DFT results

Compound & Case & Theory & Remark & Length of the breaking Mo-O bond in the transition state [Å] & Modulus of the imaginary harmonic frequency of the transition structure on a rigid slab [cm^-1] & Total net Bader charge of the adsorbed species in the TS geometry [e] & ZPE correction to the forward barrier [eV] \\
\hline
MoO$_{2}$Cl$_{2}$* dissociation to MoOCl$_{2}$* + O* on H/Mo(110) with 10.7 H atoms/nm² & simulation cell of 1.12 nm² in the surface plane & rev-vdW-DF2 & the layer rearranges into a higher form than its reference, and a lower one may exist & 2.75 & 43 & -1.88 & -0.01 \\
surface reaction Mo(NH)(OH)(ads) → Mo(NH)(ads) + OH(ads) on Mo/N-terminated β-Mo$_{2}$N(001) & - & rev-vdW-DF2 & the program warned about an electronic state & 3.10 & 147 & -0.89 & -0.04 \\